Computed values

Calculations on the S PKA in tungsten disulphide (2H polytype, bonded to 3 W, 150-atom cell at 0 K, at r2SCAN+rVV10's lattice, kicked along [-0.11 -0.89 1 -0.55], 104° from pointing at a bonded neighbour, on a line that passes 1.1 Å from the S atom 4.7 Å ahead, one trajectory after a recoil of 15.7 eV) with r2SCAN molecular dynamics yield a distance of the struck atom from its site (at 3.49 fs) of 0.34 Å, a distance of the struck atom from its site (at 5.87 fs) of 0.56 Å, a distance of the struck atom from its site (at 8.33 fs) of 0.78 Å, a distance of the struck atom from its site (at 12.22 fs) of 1.12 Å, a distance of the struck atom from its site (at 17.84 fs) of 1.56 Å and a distance of the struck atom from its site (at 27.2 fs) of 2.23 Å. Calculations on the Si PKA in disilicon dinitride oxide (sinoite structure, axes c < b < a, bonded to 3 N and 1 O, 200-atom cell at 0 K, kicked along [-0.32 1 -0.84], 36° from pointing at a bonded neighbour, on a line that passes 1.0 Å from the O atom 3.6 Å ahead, one trajectory after a recoil of 61.6 eV) with r2SCAN molecular dynamics yield a distance of the struck atom from its site (at 36.97 fs) of 4.15 Å, a distance of the struck atom from its site (at 54.35 fs) of 4.71 Å, a distance of the struck atom from its site (at 81.57 fs) of 4.70 Å, a distance of the struck atom from its site (at 122.37 fs) of 4.48 Å, a distance of the struck atom from its site (at 183.96 fs) of 5.04 Å and a distance of the struck atom from its site (at 275.04 fs) of 4.31 Å. With r2SCAN molecular dynamics, we obtain for the Ga PKA in indium gallium arsenide (InGaAs2) (CuAu-ordered zinc blende structure, bonded to 4 As, 144-atom cell at 0 K, kicked along [0.32 -1 -0.62], 23° from pointing at a bonded neighbour, on a line that passes 1.0 Å from the As atom 2.3 Å ahead, one trajectory after a recoil of 24.8 eV) a distance of the struck atom from its site (at 58.37 fs) of 2.87 Å, a distance of the struck atom from its site (at 87.13 fs) of 3.17 Å, a distance of the struck atom from its site (at 128.64 fs) of 3.21 Å, a distance of the struck atom from its site (at 194.22 fs) of 3.69 Å, a distance of the struck atom from its site (at 296.24 fs) of 3.65 Å and a distance of the struck atom from its site (at 436.59 fs) of 2.80 Å. Calculations on a recoiling Te atom in Sb2Te3 (tetradymite structure, bonded to 6 Sb, 140-atom cell at 0 K, at r2SCAN+rVV10's lattice, kicked about 3° off [11-20], 45° from pointing at a bonded neighbour, on a line that passes 0.2 Å from the Te atom 4.3 Å ahead, one trajectory after a recoil of 22.6 eV) with r2SCAN molecular dynamics yield a distance of the struck atom from its site (at 6.85 fs) of 0.40 Å, a distance of the struck atom from its site (at 10.74 fs) of 0.62 Å, a distance of the struck atom from its site (at 16.67 fs) of 0.96 Å, a distance of the struck atom from its site (at 24.96 fs) of 1.41 Å, a distance of the struck atom from its site (at 36.4 fs) of 1.96 Å and a distance of the struck atom from its site (at 55.67 fs) of 2.57 Å. With r2SCAN molecular dynamics, we obtain for a recoiling Ga atom in GaSb in F-43m (bonded to 4 Sb, 144-atom cell at 0 K, kicked along [0.34 0.92 -1], 49° from pointing at a bonded neighbour, on a line that passes 1.1 Å from the Ga atom 4.2 Å ahead, one trajectory after a recoil of 6.91 eV) a distance of the struck atom from its site (at 58.66 fs) of 2.07 Å, a distance of the struck atom from its site (at 88.26 fs) of 2.81 Å, a distance of the struck atom from its site (at 130.11 fs) of 3.53 Å, a distance of the struck atom from its site (at 197.61 fs) of 3.99 Å, a distance of the struck atom from its site (at 295.11 fs) of 4.37 Å and a distance of the struck atom from its site (at 437.61 fs) of 5.47 Å. With r2SCAN molecular dynamics, we obtain for a recoiling Al atom in AlN in P63mc (wurtzite structure, bonded to 4 N, 192-atom cell at 0 K, kicked about 3° off [10-10], 59° from pointing at a bonded neighbour, on a line that passes 0.5 Å from the N atom 3.6 Å ahead, one trajectory after a recoil of 97.2 eV) a distance of the struck atom from its site (at 35.63 fs) of 4.59 Å, a distance of the struck atom from its site (at 54.58 fs) of 4.68 Å, a distance of the struck atom from its site (at 82.19 fs) of 4.55 Å, a distance of the struck atom from its site (at 122.27 fs) of 4.43 Å, a distance of the struck atom from its site (at 179.98 fs) of 4.93 Å and a distance of the struck atom from its site (at 270.8 fs) of 4.89 Å. With r2SCAN molecular dynamics, we obtain for the Ga PKA in gallium(III) phosphide in #216 (bonded to 4 P, 144-atom cell at 0 K, kicked about 3° off [111], 3° from pointing at a bonded neighbour, on a line that passes 0.1 Å from the P atom 2.4 Å ahead, one trajectory after a recoil of 14.3 eV) a distance of the struck atom from its site (at 58.6 fs) of 1.48 Å, a distance of the struck atom from its site (at 86.92 fs) of 1.70 Å, a distance of the struck atom from its site (at 131.08 fs) of 1.96 Å, a distance of the struck atom from its site (at 193.7 fs) of 1.96 Å, a distance of the struck atom from its site (at 292.82 fs) of 1.02 Å and a distance of the struck atom from its site (at 433.69 fs) of 0.33 Å.